Calculated properties

thermal ALD of Ru on Ru(0001) from Ru(hfac)2(CO)2, then NH3, then H2, doses: 10 Pa for 2 s then 100 Pa for 10 s then 100 Pa for 10 s, with 5 s purges, hfac: hexafluoroacetylacetonate / a mean-field microkinetic model on optB88-vdW//rev-vdW-DF2 (worse than guessing on published processes) (remark: this model missed its lab check; the model has no sink for the precursor's carbon, so any that stays limits growth; no growth of Ru, with solid C favoured; that may be false, as this functional puts deposition too far uphill) / net GPC (Ru, 100 °C): 0.037 atoms/nm²